Simulation summary

Zr at the coincidence interface of Ir(111) with Si-terminated 3C-SiC(111), most stable site, one solute atom per 0.77 nm², matched at 4:3 surface cells, rotated by 30°, SiC strained by 1.9% and 1.9% / r2SCAN (remark: an idealized interface, with no sites tried inside the SiC) / shortest Zr–C interatomic distance involving the solute: 2.48 Å / shortest Zr–Ir interatomic distance involving the solute: 2.70 Å / shortest Zr–Si interatomic distance involving the solute: 2.84 Å / Bader charge of the zirconium solute: 1.84 e / Hirshfeld-partitioned magnetic moment of solute Zr: 0.00 μB / Voronoi polyhedral volume of the Zr solute atom: 15.2 Å^3